DFT results

compound; symmetry; system; functional; remark; result
tetragonal Mo2GeSi3; #123; -; BEEF-vdW; -; density of states within about 0.4 eV of the Fermi level 0.158 states/eV per atom
rhombohedral CsScC2S6; #148; -; r2SCAN; -; "mean electronic relative permittivity 4.697; long-wavelength refractive index (mean over directions) 2.167"
orthorhombic intermetallic Sr2AgHg; #38; -; HSE06; without LO-TO splitting; highest zone-center phonon frequency 112 cm⁻¹
trigonal Tl2Ga2S3Te; #156; under 2 GPa pressure; HSE06+D3(BJ); -; calculated smallest direct gap 0.742 eV